- FePt3Ga (space group C2/c), (100) surface, 6.5 Å film: HISS calculated band gap E<sub>g</sub> 0.00 eV
- CoTiAs (space group Pnma): DFT-LDA calculated band gap E<sub>g</sub> 0.00 eV
- Zr<sub>4</sub>C<sub>2</sub>PSe (space group P-6m2): DFT-LDA calculated band gap E<sub>g</sub> 0.00 eV
- Li2SnF6 (space group P42/mnm), (001) surface, 4.6 Å film: DFT-LDA calculated band gap E<sub>g</sub> 5.32 eV
- GaZnScCa (space group F-43m): v2-sregTM calculated band gap E<sub>g</sub> 0.00 eV
- Pt2Ni3 (space group I4/mmm), (101) surface, 5.3 Å film: hybrid DFT (HSE06) calculated band gap E<sub>g</sub> 0.00 eV
- Ta2NbWC3 (space group R3m): optPBE-vdW calculated band gap E<sub>g</sub> 0.00 eV
- Al<sub>2</sub>MoTi(0 1 0) surface (space group Imm2), slab thickness = 10.5 Å: hybrid DFT (HSE06) calculated band gap E<sub>g</sub> 0.00 eV